DFT results

Calculations on gaseous SiF3(O2CH) with PBE0-D3(BJ) yield a Si-F distance (centre to ligand) of 1.562 Å, a shortest Si-O distance (centre to ligand) of 1.642 Å, a longest Si-O distance (centre to ligand) of 2.913 Å, an intrinsic atomic orbital charge on the central Si of 2.09 e and a Bader charge on the central Si of 3.33 e. Calculations on the transition state of the gas-phase ligand exchange SiF4 + Si2H6 → SiHF3 + SiH3SiH2F (singlet path) with ωB97X-D3(BJ) yield a Si-F distance (forming bond) of 1.95 Å and a Si-F Mayer bond order (forming bond) of 0.45. With ωB97X-D3(BJ), we obtain for gaseous SiF2Br⁺ (singlet, cation of: bromodifluorosilyl radical) a Si-F distance (center to ligand) of 1.534 Å, a Si-Br distance of 2.071 Å, a smallest Br-Si-F angle of 122 degrees, a largest Br-Si-F angle of 123 degrees and a F-Si-F angle of 115 degrees. Calculations on the transition state for MoOF<sub>4</sub> + SiH(OSiH<sub>3</sub>)<sub>3</sub> → MoH(O)F<sub>3</sub> + SiF(OSiH<sub>3</sub>)<sub>3</sub> in the gas phase (singlet path; second reactant: a molecular model of a hydride; surface modeled: silica) with ωB97X-V yield a Si-F distance (forming bond) of 2.01 Å and a Si-F Mayer bond order (forming bond) of 0.40. Calculations on the intermediate in the aqueous cleavage of the Si-F bond of Si(OSiH3)(OH)2-F (a cluster model of fluorinated SiO2) by water (helped by HF) (3 further explicit waters, etchant at 1 mol/L, associative path; at this point: adduct) with B3LYP-D4/C-PCM yield a Si-F distance (bond to the leaving group) of 1.728 Å. With B3LYP-D4/C-PCM, we obtain for the transition state in the aqueous cleavage of the Si-F bond of Si(SiH3)3-F (a cluster model of silicon after a halogen's etch) by acid hydrolysis with H3O⁺ (no further explicit waters, etchant at 1 mol/L, direct path with no adduct; at this point: Si-O forms, Si-F breaks and H transfer) a Si-F distance (bond to the leaving group) of 2.446 Å, a magnitude of the imaginary frequency of 202 cm-1, a Si-O distance (forming bond) of 2.668 Å and an angle between the forming bond and the bond to the leaving group of 55 degrees. With ωB97X-D3(BJ), we obtain for SiF<sub>4</sub> + SiH<sub>4</sub> → SiH<sub>3</sub>SiF<sub>3</sub> + HF (silylation, gas phase) a Si-F distance (reacting bond in the first reactant) of 1.57 Å, a Si-F Mayer bond order (reacting bond in the first reactant) of 1.20, a Hirshfeld charge on the Si in the first reactant of 0.69 e, a H-Si distance (reacting bond in the second reactant) of 1.48 Å and a H-Si Mayer bond order (reacting bond in the second reactant) of 0.96. Calculations on the gas-phase ligand-exchange TS for NbF<sub>5</sub> + SiH<sub>2</sub>Cl<sub>2</sub> → NbClF<sub>4</sub> + SiH<sub>2</sub>ClF (on the S = 0 spin surface) with ωB97X-D3(BJ) yield a Si-F distance (forming bond) of 1.82 Å and a Si-F Mayer bond order (forming bond) of 0.58.